{"formula": "Fr2Zn3F8", "sg": "C2/m", "xc": "DFT-r2SCAN", "mh* (∥ c) [m0]": 3.8, "mh* along b [m0]": 11}